Calculated properties

Q: What does MS-PBEl give for a mercury dopant on an indium site in indium antimonide InSb (1 in 16)?
A: The energy of substitution is 0.42 eV.

Task: estimate the mBEEF result for a tantalum dopant on a scandium site (site 1 of 2) in scandium indium tin carbide Sc4InSnC2 (P-6m2) (1 in 16) (remark: doubtful: it includes the strain energy of another functional's geometry).
Answer: energy of substitution 0.26 eV